HfO$_{2}$($\bar{1}$11) (monoclinic, hydroxylated, 2.3 terminal OH nm⁻² + 2.3 bridging OH nm⁻²), C atom (in C6H15O3Si; bonded to 2 H, O and C; one of 3 alike) of the adsorbed product of the step O-H* + Si(OEt)4 → O-Si(OEt)3* + EtOH, adsorption density 0.76 nm⁻²
functional: HSE06 ΔSCF on r2SCAN+rVV10 geometries
remark: not checked against measurements; the product may have lower forms
core-level C 1s binding-energy shift (relative to C bonded to 2 H, O and C in gaseous Si(OEt)4): -0.73 eV

amorphous InGaZnO4, O atom (bonded to 2 In and 1 Ga; 2.53 Å from the defect) at an O vacancy holding two H (charge +2; as one H on metal and a hydroxyl; the missing O was bonded to 2 Ga and 1 Zn; nearest metals Ga at 1.8 Å, Ga at 1.9 Å, Zn at 2.5 Å, Zn at 3.9 Å and Ga at 3.9 Å)
functional: r2SCAN meta-GGA
remark: not checked against measurements; a learned potential made the glass; without the cell's charged background, about 0.2 eV higher per unit of positive charge; with the core hole its sign may differ
initial-state O 1s binding-energy shift (relative to its element's mean in the defect-free film): -0.22 eV
initial-state O 1s binding-energy shift (relative to the same atom without the defect): -0.03 eV

SiO$_{2}$, Si PKA, α-quartz type, PKA coordinated by 4 O, 180-atom supercell, 0 K, recoil direction [0.5 0.5 -1 -0.51], 36° from the direction to a bonded neighbor, impact parameter 0.7 Å with the O atom 3.4 Å ahead, PKA energy 39.1 eV, single trajectory
functional: RPBE on r2SCAN geometries
remark: not checked against measurements
energy stored in the relaxed damage: 8.33 eV

scission of the Si-N bond of Si(NH$_{2}$)$_{2}$F-NHSiH$_{3}$ (a Si3N4 model cluster) by H$_{2}$PO$_{4}$⁻ in aqueous solution, 3 extra explicit H2O, [etchant] = 1 M, associative pathway
functional: ωB97M-V/SMD//B3LYP-D4
remark: this method missed its lab check; a structure keeps a stray imaginary mode
electronic energy of the product complex relative to the separated reactants: -115.2 kJ/mol

gaseous Mo(C11H19N2)3(NMe2) (C11H19N2 has SMILES CC(C)(C)c1cc(C(C)(C)C)[n-]n1), from the crystal with space group P-1, 2 formula units per primitive cell, an ordered model of a disordered crystal
functional: rev-vdW-DF2
dipole moment: 2.90 D
mean Mo-N bond length: 2.164 Å

free-standing Hf$_{0.5}$Zr$_{0.5}$O$_{2}$ slab (parent phase: polar orthorhombic Pca21, orientation: (011), cation layers: 8), polar axis c, Hf and Zr in alternate planes, at +1.5% biaxial strain, bare, faces named by its polarization as cut
functional: r2SCAN+rVV10
remark: not checked against measurements; the film left that phase as it relaxed, and what it became depends on the search
mean cation Bader charge in cation layer 7 (counted from the polarization's positive face): 2.64 e
mean cation Bader charge in cation layer 8 (counted from the polarization's positive face): 2.61 e

ferroelectric LiNbO$_{3}$ (R3c), point defect Ni$_{i}$
functional: DD-RSH-CAM
remark: a lower state may be missing; less sure for a partly filled d or f shell; a charge may not be stable; this method missed its lab check
transition level above valence band (+4/+3): 1.52 eV
transition level below conduction band (+4/+3): 4.78 eV
transition level above valence band (+3/+2): 1.63 eV
transition level below conduction band (+3/+2): 4.66 eV

tetragonal (P42/nmc) HfO$_{2}$:Be with Be at a cation-site fraction of 6.25% and compensating V_O at an O-site fraction of 3.12%, fully relaxed, single Hf$_{30}$Be$_{2}$O$_{62}$ SQS
functional: HSE06 on r2SCAN+rVV10 geometries
remark: the same calculation in r2SCAN+rVV10 missed its lab check; the tetragonal cell is distorted, and is tetragonal only on average
energy relative to the polar Pca21 phase: -15.6 meV per formula unit

GaN, Cd$_{Ga}$-v$_{N}$ pair, overall spin moment 0 μB when the defect charge is +2, 1 μB when it is +1
functional: r2SCAN meta-GGA
remark: one charge is never the lowest (negative U); such energies were too low in their lab check
vertical emission energy if radiative (electron capture at charge +2): 1.46 eV
vertical photoionization energy (hole release from charge +2): 0.91 eV

clean Mo(110) surface, bis(ethylbenzene)molybdenum adsorbed on a full inhibitor layer of bis(dimethylamino)dimethylsilane (bound by SiMe2(NMe2)2 → SiC6H17N2* + ½ H2; 2.0 per nm²), supercell area of 1.54 nm²
functional: optB88-vdW//r2SCAN+rVV10
remark: not checked against measurements; a structure isn't fully relaxed
molecular adsorption energy (negative if bound): -1.08 eV

gas-phase dissociation AlH2(OMe) → AlH2 + OCH3
functional: r2SCAN-D4//ωB97X-D3(BJ)
remark: not checked against measurements
bond dissociation energy at 0 K: 4.64 eV

decomposition step of surface-bound cyclic CCHCHCHCHCH to cyclic CCCHCHCHCH plus adsorbed H on Ru(0001)
functional: harmonic transition-state theory on RPBE//rev-vdW-DF2
log10 of the forward rate constant in s⁻¹ (200 °C): 8.2
log10 of the forward rate constant in s⁻¹ (300 °C): 9.2
log10 of the forward rate constant in s⁻¹ (400 °C): 9.9
log10 of the backward rate constant in s⁻¹ (300 °C, per site at unit coverages): 6.9